DFT results

B6OS6 (P-3m1), (0001) surface by r2SCAN+rVV10 => surface formation energy 0.14 J m-2
ordered Mg0.25Zn0.75O (Pm-3m, no. 221) by AFQMC on the volume (with the RPA's size correction) => AFQMC equilibrium volume 9.70 Å³ per atom, auxiliary-field quantum Monte Carlo correction to the volume 0.8 %, auxiliary-field QMC bulk modulus B 144 GPa
PdHf2O6 (Pbcn, no. 60) by DFT (r2SCAN) => volume 11.8 Å³ per atom
GaHf2O4 (Pc, no. 7) by DFT (r2SCAN) => magnetic moment 0.00 μB/atom